Calculated properties

According to DFT-PBEsol, tetragonal AuLa₂LiO₂Se₂ (P-4m2) has a Θ_D (elastic) of 269.2 K.

According to DFT-r2SCAN, monoclinic Pt₅Ru (C2/m) (16 GPa) has a Θ_D (elastic) of 331.3 K.

According to DFT-PBEsol, NaGaP (C2/m) has a Θ_D (elastic) of 293.8 K and a hole conductivity effective mass (directional harmonic mean) of 0.555 m_0.

At the DFT-r2SCAN level, rhombohedral Ga₂In₅N₇ (R3m) shows a Θ_D (elastic) of 418.6 K.